First-principles data

HSE06 run on NiAs-type MnTe finished: highest spin moment of any atom = 4.396 μB [measured: ordered moment 5 μB (NiAs type, for Mn)]
LAK run on Bi2RuFeO6 (C2/m), 4.5 GPa finished: total magnetic moment per atom = 0.6 Bohr magnetons per atom
PET-OMat-S (machine-learned potential) run on PdAuAg6In4 (Cm) finished: bulk modulus K = 79 GPa
PBEsol run on ordered Sn0.25Ge0.125Si0.625 (Pm), +3% (100) biaxial strain finished: ΔE vs. the undeformed cell = 19.43 meV per atom, mean biaxial stress (tension positive) = 4.072 GPa
PBE run on SnSi2O6 (C2), uniaxially strained by -1.5% along [100], zero transverse strain finished: ΔE vs. the undeformed cell = 0.833 meV per atom, uniaxial normal stress (compression negative) = -0.804 GPa
PBE run on CrVP2 (P-3m1) (remark: doubtful: it includes the strain energy of another functional's geometry) finished: E_form = -0.7 eV atom⁻¹
PET-OMat-S (machine-learned potential) run on CoPtNi6 (Fm-3m) finished: E_form = 0.0 eV atom⁻¹
PBEsol run on beta-BeO, +2% (001) biaxial strain finished: static relative permittivity = 7 [measured: unstrained BeO (P63mc): static permittivity 6.8 (ceramic)]
HSE06 run on Al4P3As (Amm2) finished: calculated smallest valence-to-conduction band gap at the same k-point = 2.160 eV
PBE run on BiFe2AlO6 (R3), -2.4% (0001) biaxial strain finished: conduction-band effective mass = 1.79 m0
PET-OMAD-S (machine-learned potential) run on Sn6SSe3Te2 (Pm) (remark: without LO-TO splitting) finished: highest phonon wavenumber at q = 0 (without LO–TO splitting) = 170 1/cm
HSE06@PBE run on GeSi3O8 (C2) finished: calculated band-gap energy = 6.8 eV
PBE+U run on CsRb2VF7 (P4/mbm) finished: total magnetic moment per atom = 0.1 Bohr magnetons per atom
PBE run on TiTaC2 (R-3m), lattice parameters set to ZrTaC2 values finished: calculated band-gap energy = 0.0 eV
PBEsol run on SiO2 (I41/amd) finished: lowest zone-center optical phonon frequency (negative if imaginary) = 336.1 1/cm, mean clamped-ion dielectric constant = 3.256, polarization-averaged long-wavelength refractive index = 1.804, signed birefringence (n_ε − n_ω) = 0.019 [measured: SiO2 (amorphous): electronic permittivity 2.098 (extrapolated from visible refractive index, refractive index dispersion); SiO2 (quartz (amethyst), P3121): size of the birefringence 0.009 (single crystal); SiO2 (tridymite): refractive index 1.47 (average)]
PBEsol run on ZrSi3O8 (P3m1) finished: calculated density = 2.105 g cm⁻³, average distance from each atom to its closest neighbor = 1.642 Å, unit cell dimension a = 5.444 Å, c-axis lattice parameter = 9.327 Å, ⟨d_NN⟩ (Zr site, 4-fold coordination) = 1.919 Å
GFN1-xTB (tight binding) run on B2NP (P-6m2) (remark: doubtful: it relaxed to a cell whose proportions differ from the given one's by over 8%) finished: cell volume per atom = 12 A^3/atom
SevenNet-l3i5+D3(BJ) (machine-learned potential) run on Sr3In3Si2TaO14 (P321) finished: E_form = -2.6 eV atom⁻¹
PBEsol run on TaIrO4 (Cmmm) finished: cell volume per atom = 11 A^3/atom
PBEsol run on zinc-blende InP (F-43m), -4.5% biaxial strain in the (001) plane finished: lowest zone-center optical phonon frequency (negative if imaginary) = 304.3 1/cm
r2SCAN run on RhCu2 (P-3m1) finished: E_form = 0.0 eV atom⁻¹
optB88-vdW run on Pb2HfSnO6 (Fm-3m), 4.5 GPa finished: conduction-band effective mass = 0.28 m0
rSCAN run on GeSiCSn (Pmn21), +1.5% uniaxial strain along [100] finished: N(E) within ~0.2 eV of E_F = 0.264 states/eV per atom
PBEsol+U run on Cd2SeSO8 (Amm2) finished: conduction-band effective mass = 0.39 m0
PBE run on alpha-LiAlO2, +1.2% (0001) biaxial strain finished: lowest zone-center optical phonon frequency (negative if imaginary) = 218.7 1/cm, mean clamped-ion dielectric constant = 3.123
rev-vdW-DF2 run on wurtzite ZnS (P63mc), hexagonal wurtzite as starting point (remark: doubtful: it includes the strain energy of another functional's geometry) finished: E_form = -0.9 eV atom⁻¹ [measured: ZnS (zinc blende, F-43m): formation enthalpy -49.2 kcal/mol (298 K)]
PBEsol run on Pt3Pd5Ge8 (Pm) finished: calculated band-gap energy = 0.0 eV
r2SCAN run on B11 ZrAg finished: E_form = -0.1 eV atom⁻¹
Stillinger-Weber (force field) run on ordered Cd0.75Zn0.25S (P-43m) finished: cell volume per atom = 24 A^3/atom
SevenNet-l3i5 (machine-learned potential) run on ordered K0.5Na0.5Co2Se2 (C2/m) finished: bulk modulus K = 39 GPa
AM05 run on BaSrRu2O6 (Imm2), +1% biaxial strain in the (001) plane finished: total magnetic moment per atom = 0.4 Bohr magnetons per atom
PBE+D3(BJ) run on ordered ZnS0.5Se0.5 (P3m1) (remark: without LO-TO splitting) finished: highest phonon wavenumber at q = 0 (without LO–TO splitting) = 354 1/cm